1. HfNb$_2$TaC$_4$ (P3m1, no. 156): r²SCAN formation enthalpy -0.33 eV/atom
2. V$_2$ScYO$_8$ (I$\bar{4}$m2, no. 119): GGA-PBEsol V/N 12.4 Å³/atom
3. Ga2Si (C2/m): LDA calculated bandgap 0.00 eV
4. L12 TaIr3 (Pm-3m), at 8 GPa: rev-vdW-DF2 DOS within ~0.2 eV of E$_F$ 0.346 states/eV per atom, ⟨v$_F$⟩ 6.348 10⁵ m/s